Calculated properties

Within HSE06, an As(O) center in pyrite-type iridium oxide (1 in 16) is found to have a substitution energy of 2.83 eV.
Within r²SCAN, the (010) surface of Ba3TcO6 in C2/m (9.0 Å film) is found to have a work function of 2.87 eV.